When Fm-3m PrN(100) on I41/a CaZnF4(001) is calculated with r2SCAN+rVV10, the work of interfacial separation is 1.31 J m-2, the minimum distance across the interface d_min is 2.07 Å and the interface dipole barrier is -1.61 eV.
We ran r²SCAN on Pd3Be on amorphous ZrO2 (remark: a learned potential made the glass) and found that its vacuum WF of the gate electrode with the dielectric removed is 4.647 eV and its rigid work of separation is 1.528 J m-2.
When molybdenum(110)/iridium triantimonide (110) is calculated with r2SCAN+rVV10, the minimum distance across the interface d_min is 2.62 Å.
We ran r²SCAN on crystalline Ru3Cd in contact with amorphous zirconia (remark: a learned potential made the glass) and found that its vacuum WF of the gate electrode with the dielectric removed is 4.685 eV and its rigid work of separation is 1.352 J m-2.